{"formula": "fluorite-type silicon(IV) oxide", "xc": "BKS (force field)", "energy per atom referenced to the C2/c structure [meV atom⁻¹]": 853.5}